At the LAK level, TiAgZnGa in P4mm shows an electronic density of states near the Fermi level (within about 0.2 eV) of 0.425 states/eV per atom and a Fermi-surface average of v_F of 4.848 10⁵ m/s.

At the WC level, Pb2CdS3 in P-3m1 shows a theoretical E_gap of 0.7 eV.

At the GGA-PBEsol level, LaGaSe2 in Pmn21 shows a m_h* (harmonic average over directions) of 0.303 m0, a Hill shear modulus of 38.00 GPa, an E_Hill of 95.02 GPa, a VRH Poisson's ratio of 0.250 and a longitudinal sound velocity v_l (polycrystalline) of 4.235 km/s.

According to GGA-PBEsol, ordered Mg₀.₅Cd₀.₅Se₀.₅S₀.₅ in Pmm2 (-1.5% biaxial strain in the (001) plane) has a min. optical phonon freq. at Γ (imag. as negative) of 37.80 cm⁻¹.

According to HSE06, ordered MgS₀.₂Se₀.₂Te₀.₆ in R3m (+1.6% uniaxial strain along [0001], other dimensions held) has a theoretical minimum direct band gap of 2.424 eV.

At the r²SCAN level, Sn2Pt2S7Te in Cm shows a theoretical minimum direct band gap of 0.981 eV.

According to GGA-PBEsol, ordered Mg₀.₂₅Cd₀.₇₅S₀.₅Se₀.₅ in R3m has a V/N of 20 Å^3/atom.

According to LDA, BaMg2P2 in I4/mmm has a theoretical minimum direct band gap of 0.981 eV.

At the GGA-PBEsol level, Mn₄ZnGa₃Ge₄ in Amm2 shows a total magnetic moment per atom of 0.6 μ_B/atom.

At the DD-RSH-CAM level, chalcopyrite ZnSiP2 in I-42d (+1.5% biaxial strain in the (001) plane) shows a theoretical minimum direct band gap of 1.799 eV. In experiments on unstrained ZnSiP2 (I-42d), the smallest direct gap is 3.03 eV (80 K, thermoreflection).

According to PET-OMat-S (machine-learned potential), Ca₆AgAuGa₄ in I4/mmm has an incompressibility of 39 GPa.

At the r²SCAN level, KTaN₂ in I4̄2d shows a density of 5.590 g/cm^3, a mean nearest-neighbor separation of 2.175 Å, a unit-cell parameter a of 5.841 Å, a lattice parameter c of 8.640 Å and a ⟨d⟩ from the K site to its 4 NNs of 2.890 Å.

According to HSE06, MgCN₂ in P6₃/mmc (+2.25% shear strain between [1-100] and [0001]) has a theoretical E_gap of 5.0 eV.

At the GGA-PBEsol level, Tl₂SBr₂Cl₄ in I4/mmm shows a V/N of 26 Å^3/atom.

At the HISS level, Zn₃Hg₃Se₂S₄ in Cm shows a CBM effective mass of 0.14 m0.

At the GGA-PBEsol level, Mg₄Cu₃Ga in P4/mmm shows a V/N of 16 Å^3/atom.